First-principles data

Cs2 H1 Ni1 O5 P1 (space group P2_1/m)
functional: r2SCAN
theoretical density: 4.47 g/cm^3
energy above the convex hull of competing phases: 36 meV per atom
cohesive energy per atom: 4.53 eV atom⁻¹